{"compound": "amorphous phase of Nb2O5", "system": "one Ar atom, deepest energy well in a single cell, centered 2.72 Å from the closest atom of the undisturbed matrix, with a closest contact of 2.87 Å between Ar and O", "method": "PBE0-D3(BJ) on r²SCAN+rVV10 geometries", "remark": "not checked against measurements; a learned potential made the glass", "solution energy (from the free gas, negative if bound) [eV]": 0.19}
{"compound": "perovskite SrTiO3 with 1 Zr for Ti in 4 formula units", "system": "(001) film clamped to the lattice of LaNiO3, space group P4, pseudocubic axes a ≤ b", "method": "PBEsol", "remark": "not checked against measurements; for one orientation of the dopants; the cell is polar, so this may be a frozen ferroelectric's response; omits the quantum motion that keeps real SrTiO3 non-polar; includes local shifts around the defects", "ionic polarization from formal charges [μC/cm²]": 16.8}